At the EAM (force field) level, the (010) surface of Fe2CoPt in Immm (8.5 Å film) shows a surface formation energy of 2.3 J/m².

At the vdW-DF-cx level, HfVTe4 in P2/m shows an electronic density of states near the Fermi level (within about 0.4 eV) of 0.579 states/eV per atom, a spin polarization near E_F of 57.51 % and a maximum spin magnetic moment on a single atom of 1.564 μ_B.

According to GGA-PBEsol, Nb2AsP (010) in Imm2 (3.4 Å film) has a mean nearest-neighbour distance of 2.430 Å, a geometric slab thickness excluding atomic radii of 4.789 Å and a shortest interatomic distance of 2.394 Å.

At the r²SCAN level, L10 PdAu in P4/mmm (remark: doubtful) shows an electronic density of states near the Fermi level (within about 0.4 eV) of 0.641 states/eV per atom.